{"compound": "Sc₃HfZr₂Ni₆", "space_group": "C2/m, monoclinic", "system": "-1% biaxial strain in the (001) plane", "method": "PBEsol", "theoretical band gap [eV]": 0.0}
{"compound": "MgLu₃O", "space_group": "Pm3̄m, cubic", "system": "+3% biaxial strain in the (111) plane, other dimensions held", "method": "SCAN+rVV10", "theoretical band gap [eV]": 0.0}
{"compound": "MnInAl", "space_group": "Pmmm, orthorhombic", "method": "PBEsol+DMFT", "theoretical band gap [eV]": 0.0}
{"compound": "K₃RbGe₂As₄", "space_group": "Cm, monoclinic", "method": "evGW0@r2SCAN", "theoretical band gap [eV]": 2.0}